Computed values

[LDA] VNbO4 [#4]: total magnetic moment per atom = 0.33 μ_B/atom
[PBE] PtAl2 [I4/mmm], -3% biaxial strain in the (001) plane: a = 3.308 Å, lattice parameter c = 8.049 Å, density = 9.390 g/cm³, mean distance to the closest neighbouring atom = 2.621 Å, d_min(Pt–first shell) = 2.675 Å, longest Pt bond length in the first coordination shell = 2.728 Å; vs observed: unstrained PtAl2 (Fm-3m): density 7.963 g/cm³ (X-ray)